Simulation summary

AuSnBi2 [Pmmn] by r2SCAN -> density of electronic states g(E) within roughly 0.2 eV on either side of the Fermi level 0.438 states/eV per atom
ordered SrZnGe0.5Sn0.5 [P-6m2], (11-20) surface plane, film thickness 4.5 Å by MACE-MPA-0 (machine-learned potential) -> γ_surf 0.74 J/m2